monoclinic Cs$_{3}$RbTeSSe$_{4}$ (Cm, no. 8) by PBE0 (remark: doubtful: it includes the strain energy of another functional's geometry) → energy of mixing ΔE$_{mix}$ (reference states: Rb$_{4}$TeSSe$_{4}$ and Cs$_{4}$TeSSe$_{4}$, both in space group Cm) 7.460 meV atom⁻¹